First-principles data

At the r2SCAN level, the 119Sn Mössbauer spectrum of YbPdSn2 [Cmcm, No. 63] shows a tin isomer shift referenced to SnO2 or CaSnO3 of 2.04 mm/s, a quadrupole splitting ΔEQ of Sn of -1.22 mm/s, a Vzz at the Sn nucleus of 13.9 ×10²¹ V/m² and an electric field gradient asymmetry η at the tin nucleus of 0.60.

At the r²SCAN+rVV10 level, the 119Sn Mössbauer spectrum of Na2SnGeCl6 [R3] shows a tin isomer shift referenced to SnO2 or CaSnO3 of 3.79 mm/s, a quadrupole splitting ΔEQ of Sn of 1.12 mm/s, a Vzz at the Sn nucleus of -13.5 ×10²¹ V/m² and an electric field gradient asymmetry η at the tin nucleus of 0.00.

At the r2SCAN level, the 119Sn Mössbauer spectrum of Sr2AgSn [Fm-3m, No. 225] shows a tin isomer shift referenced to SnO2 or CaSnO3 of 2.03 mm/s and a quadrupole splitting ΔEQ of Sn of 0.00 mm/s.

At the r2SCAN level, the 119Sn Mössbauer spectrum of SrPd4AlSn2 [R-3m, No. 166] shows a tin isomer shift referenced to SnO2 or CaSnO3 of 1.68 mm/s, a quadrupole splitting ΔEQ of Sn of -0.58 mm/s, a Vzz at the Sn nucleus of 6.96 ×10²¹ V/m² and an electric field gradient asymmetry η at the tin nucleus of 0.00.